DFT results

Compound, Space group, Case, Theory, Minimum optical phonon frequency ω_min at the Γ point (imaginary modes negative) [cm^-1]
rhombohedral nickel carbide, -, under uniaxial strain of -1% in the [11-20] direction, DFT-r2SCAN, 133.7
MoNi4, "I4/m, tetragonal", -, DFT-r2SCAN, 203.9